DFT results

At the r2SCAN meta-GGA level, Cu2MnAl Heusler alloy in Fm-3m shows a computed energy gap of 0.00 eV. In the lab, it shows a band gap of 0 eV (Heusler, metallic, no gap). According to HSE06 hybrid DFT, Hg3(SCN)Cl2 in I4/mmm has a computed minimum vertical gap between the valence and conduction bands of 3.64 eV. At the r2SCAN meta-GGA level, sodium hydroxide in Pmn2<sub>1</sub> shows a maximum electromechanical coupling coefficient k_t² of 23.9 %, a maximum longitudinal piezoelectric strain coefficient of 33.8 pC/N, a maximum longitudinal piezoelectric constant e<sub>33</sub> of 0.81 C/m2, a maximum piezoelectric voltage constant g<sub>33</sub> of 385.0 mV m/N, a piezoelectric d coefficient for hydrostatic loading of 18.7 pC/N and a max. piezoelectric shear coefficient d<sub>shear</sub> of 66.5 pC/N. At the r²SCAN+D4 level, Ag3ICl4 in C2/m shows a V<sub>zz</sub>(I) of 192.17 10²¹ V/m², an iodine quadrupole asymmetry parameter of 0.02 and a highest pure quadrupole resonance frequency of iodine-127 of 959.0 MHz. According to r2SCAN meta-GGA, Au<sub>2</sub>ThSi<sub>2</sub> in I4/mmm has an electrical resistivity due to phonon scattering at room temperature in the direction of highest conductivity, calculated with r²SCAN of 27.36 μΩ-cm. At the r2SCAN meta-GGA level, CdNi<sub>3</sub>H in Pm-3m shows a highest magnetic moment on any atom of 0.29 μ_B, a net magnetization of 0.17 T, an unsigned degree of spin polarisation at E<sub>F</sub> of 77 % and an energy change from FM to the most stable non-FM ordering of 11 meV per magnetic atom. According to rev-vdW-DF2, aluminum chloride in C2/m has a net magnetic moment μ of 0.00 μB per atom. At the r²SCAN+rVV10 level, Mg<sub>2</sub>CaBr<sub>6</sub> in P-31m shows a cell volume per atom of 28.5 A^3/atom.